Simulation summary

formula, theory, remark, log10 of the forward rate constant in s⁻¹ (200 °C), log10 of the forward rate constant in s⁻¹ (300 °C), log10 of the forward rate constant in s⁻¹ (400 °C)
dissociation of adsorbed Rh(cyclo[C(CHCH3)CHCHCHCH]) into Rh* and cyclo[C(CHCH3)CHCHCHCH]* on Rh(211), harmonic transition-state theory on rev-vdW-DF2, "this method missed its lab check on barriers; an adsorbate's ring lies on the surface, and has nearly left its metal; close to its periodic image, so may depend on the cell's size", 8.1, 9.0, 9.6